First-principles data

The (11-20) surface of Ag3Cu2Al2 [R3m] (4.2 Å film) was studied in r²SCAN, where its D(E) averaged from about 0.2 eV below to about 0.2 eV above EF equals 0.458 states/eV per atom.
La_{Ca} in Ca2CuO3 [Immm] (1 of 10 replaced) was studied in vdW-DF-C09 (remark: doubtful: it includes the strain energy of another functional's geometry), where its energy of substitution equals -1.1 eV.
An atomically thin sheet of Hf3S2Se8Ti2 [C2/m] (number of layers: 2) was studied in HSE06+D3(BJ) (remark: doubtful: this k-mesh is coarse for a metal), where its CBM depth below vacuum equals 5.2 eV.
the Hf5N4 (10-11) surface [R-3m] (thickness t = 5.5 Å) was studied in r²SCAN (remark: doubtful: the cells may differ in a second way, such as a distortion that only some of them made, so their differences needn't come from the stated change), where its E_surf equals 2.3 J/m².
An atomically thin sheet of S4TeZr [P2/m] (number of layers: 4) was studied in r²SCAN+D3(BJ), where its cleavage energy equals 0.3 J/m².
An atomically thin sheet of MoS2Se2Ta [P2/m] (number of layers: 2) was studied in HSE06+D3(BJ), where its work function Φ equals 5.7 eV.
Neutral Ba_{i} in Ba2O7PV [Cm] (33 atoms per supercell) was studied in evGW0@r²SCAN, where its calculated E_gap (HOMO-LUMO) equals 3.459 eV.
Within GGA-PBEsol, the Ga4Rh (001) surface [P-42_1c] (thickness t = 13.0 Å) is found to have a work function Φ of 4.5 eV.
Neutral V_{S} (next to 2 Hf and 1 Pt) in HfPt4S4Se6 [C2/m] (supercell size: 30 atoms, reference: pure elements) was studied in vdW-DF-C09 (remark: doubtful: it includes the strain energy of another functional's geometry), where its defect formation enthalpy ΔHf equals 2.6 eV.
the Pt2Ta (001) surface [Cmcm] (thickness t = 11.8 Å) was studied in MS-PBEl, where its work function Φ equals 4.9 eV.
Ge3Pt4TaY2 [C222] was studied in HSE, where its D(E) averaged from about 0.4 eV below to about 0.4 eV above EF equals 0.417 states/eV per atom.
Mg substituting for Zr (8-fold site) in Zr3GeO8 [I-42m] (1 in 6) was studied in GGA-PBEsol, where its M_tot per cell equals 1.999 μB and its largest single-site spin moment (m_max) equals 0.155 μB.
Within GGA-PBEsol, the Ce2O2S (11-20) surface [P-3m1] (thickness t = 3.9 Å) is found to have a D(E) averaged from about 0.2 eV below to about 0.2 eV above EF of 2.731 states/eV per atom, a spin polarization near EF of 97.41 % and a largest single-site spin moment (m_max) of 0.885 μB.
the AsCoSc2 (010) surface [Amm2] (thickness t = 10.7 Å) was studied in r²SCAN+rVV10, where its magnetization M equals 0.1 μ_B/atom.
the As2CoLa (100) surface [P4/nmm] (thickness t = 11.7 Å) was studied in GGA-PBEsol, where its magnetization M equals 0.0 μ_B/atom.
The (010) surface of CaAuBiSe3 [P21/m] (4.0 Å film) was studied in r²SCAN, where its E_vac − E_VBM equals 5.4 eV.